First-principles data

Q: What does HSE06 give for CaCrAs2O7 (P21/c)?
A: The theoretical energy band gap is 2.72 eV.

Task: estimate the HSE06 result for NbBi3O7 (C2221).
Answer: theoretical energy band gap 3.05 eV

Q: What does HSE06 give for IrRb2Br2Cl4 (I4/mmm)?
A: The theoretical energy band gap is 0.76 eV.

Task: estimate the HSE06 result for ZnNiVO4 (C2221).
Answer: theoretical energy band gap 2.94 eV

Task: estimate the GW (G0W0 from r²SCAN) result for Rb2Se2 (P-62m).
Answer: theoretical energy band gap 3.20 eV

Task: estimate the HSE06 result for NiRu2Si (P4/mmm).
Answer: theoretical energy band gap 0.00 eV

Task: estimate the HSE06 result for TlMn2S4 (P2/m).
Answer: theoretical energy band gap 0.00 eV

Q: What does HSE06 give for CsBr4Cl (I41/amd)?
A: The theoretical energy band gap is 2.37 eV.